First-principles data

Cu2CaGeTe4 (Fmm2) by GAM → theoretical E_gap 0.69 eV
ordered HgSnSe0.5Te1.5 (C2/m) by DFT-HSE06 → theoretical E_gap 0.00 eV
LaMgPS (R-3m) by B3PW91 → theoretical E_gap 2.47 eV
NiAgCuAl5 (P3m1) by OFR2 → theoretical E_gap 0.00 eV
Zr2N2O (I4/mmm), +1% (100) biaxial strain by SCAN+rVV10 → theoretical E_gap 2.10 eV
Ba4Al6O12Te (I-43m), at the lattice parameters of Sr4Al6O12Te by DFT-r2SCAN → theoretical E_gap 3.48 eV
intermetallic LuGa2 (P6/mmm) by DFT-HSE06 → theoretical E_gap 0.00 eV
intermetallic ZrAlNi6 (P4/mmm), at the lattice parameters of ZrCoNi6 by DFT-r2SCAN → theoretical E_gap 0.00 eV
NbIr3 (P63/mmc) by DFT-PBEsol → theoretical E_gap 0.00 eV
C4H11NO2S (Pmn21), [100]–[001] shear strain: +2.25% by HISS → theoretical E_gap 8.56 eV
intermetallic Nb6MoPd (Cmmm), at 3 GPa by DFT-r2SCAN → theoretical E_gap 0.00 eV
Pd6Si (palladium silicide) (P4/mmm), at 2 GPa by M06-SX → theoretical E_gap 0.00 eV
BaCa2CdSi2O8 (P-3m1) by DFT-HSE06 → theoretical E_gap 5.69 eV
TiPt2SSe5 (Cm) by rev-vdW-DF2 (remark: doubtful: the gap is so narrow that the bands may be crossed or inverted) → theoretical E_gap 0.03 eV
Nb2O5 (niobium oxide) (Pmma), +2% (001) biaxial strain by DFT-HSE06 → theoretical E_gap 2.57 eV; vs observed: Nb2O5 (phase not stated): band gap 3.4 eV (n-type)
intermetallic Pt8Cu (I4/mmm) by DFT-HSE06 → theoretical E_gap 0.00 eV